GGA-PBEsol predicts that Ta_Co^{0} (site 2 of 2) in TaWCo6 (P-6m2) (24-site supercell) has a density of states within about 0.4 eV of the Fermi energy of 0.899 states/eV per atom. GGA-PBEsol gives the (111) surface of Au (Im-3m) (13.1 Å film) a density of states within about 0.2 eV of the Fermi energy of 0.267 states/eV per atom. GGA-PBE predicts that the (110) surface of Sc2PtLi (Fm-3m) (t_film = 4.7 Å) has a density of states within about 0.2 eV of the Fermi energy of 1.341 states/eV per atom. GGA-PBE predicts that the (010) surface of Ti2NbN3 (Immm) (t_film = 6.5 Å) has a surface energy γ of 1.2 J/m^2. GGA-PBEsol predicts that V_Si^{0} (site 5 of 8) in ordered Sn0.2Si0.8 (Cm) (30-site supercell) has a mean outward NN displacement Δr around the defect of -0.326 Å and a largest atomic shift in the host crystal of 0.726 Å. GGA-PBE predicts that LaIrSi3 (I4mm) has a density of states within about 0.2 eV of the Fermi energy of 0.309 states/eV per atom. GGA-PBEsol predicts that a neutral C interstitial in HfZr3CN3 (R3m) (32-atom cell, from the pure elements) has a formation enthalpy of 4.2 eV. PET-OMat-S (machine-learned potential) gives the (11-20) surface of GaAl2P3 (P3m1) (t_film = 9.7 Å) a surface energy γ of 0.8 J/m^2. GGA-PBE predicts that the (010) surface of Li2ScBiS4 (C2/m) (t_film = 3.8 Å) has a surface energy γ of 0.4 J/m^2. GGA-PBEsol predicts that V_Al^{0} (next to 9 Al and 3 Cu) in CuAl3 (P-3m1) (36-site supercell) has a mean outward NN displacement Δr around the defect of -0.033 Å and a largest atomic shift in the host crystal of 0.041 Å. GGA-PBEsol gives Ag substituting for Li in Li3NbS4 (P-43m) (1 in 12) a computed largest energy gap near the Fermi level of 2.486 eV and a computed ε(lowest unoccupied) − ε(highest occupied) of 2.486 eV. rev-vdW-DF2 gives 2H-tungsten diselenide (P6_3/mmc) (+4.5% biaxial strain in the (0001) plane) a unit-cell parameter a of 3.428 Å and a c-axis length of 12.87 Å. Measurements on unstrained WSe2 (2H, P63/mmc) find a = 3.282, c = 12.937 Å. r²SCAN predicts that a two-dimensional (2D) nanosheet of CdH2O2 (P-3m1) (3-layer-thick film) has a CBM effective mass of 0.33 m_0. GGA-PBEsol gives Zn_Mg (site 2 of 3) in MgSi (P-1) (site fraction 1/18) a substitution energy E_sub of 0.8 eV. revPBE predicts that Al_C in SiC2N4 (Pn-3m) (site fraction 1/8) has a net spin magnetization integrated over the cell of 0.941 Bohr magnetons and a maximum local spin moment of 0.180 Bohr magnetons. PET-OMat-S (machine-learned potential) predicts that ordered Cd0.2Zn0.8Te0.5S0.1Se0.4 (Pm) has a shear sound speed (polycrystalline) of 1.953 km/s and a Debye characteristic temperature from elastic data of 215.7 K. r²SCAN+D3(BJ) gives a two-dimensional (2D) nanosheet of HfTaTe4 (P2/m) (2-layer-thick film) an average nearest-neighbor distance ⟨dNN⟩ of 2.819 Å, a thickness between the outermost atoms of 10.40 Å and an average interlayer spacing of 6.811 Å. PET-OMat-S+D3(BJ) (machine-learned potential) gives P_C in Al2CS (R3m) (biaxially strained by -3.6% in the ordered crystal's own (0001) plane, 1 out of 7) a substitution energy E_sub of -0.2 eV. MACE-MPA-0 (machine-learned potential) predicts that the (11-20) surface of ordered Mg0.75Zn0.25O (R-3m) (t_film = 6.0 Å) has a surface energy γ of 1.8 J/m^2. LDA predicts that the (11-20) surface of Al2PAs (R3m) (13.8 Å film) has an IP of 5.5 eV. LDA gives a sheet of rhombohedral SbI3 (R-3) (1 layer) an electron affinity χ of 4.2 eV. optB86b-vdW predicts that K2Sn2CTe (P3m1) (remark: doubtful: it includes the strain energy of another functional's geometry) has an enthalpy of formation of 0.2 eV per atom. GGA-PBE predicts that Pb_Sb in chalcostibite copper antimony disulfide (site fraction 1/8) has a unit-cell parameter a of 6.163 Å, a b lattice parameter of 3.855 Å, a c-axis length of 14.54 Å, a mean dopant–neighbour distance over the 3 closest atoms of 2.782 Å and a volume change per atom of 1.339 %. GGA-PBE gives the (100) surface of TaMo (Cmmm) (t_film = 9.7 Å) a surface energy γ of 3.2 J/m^2.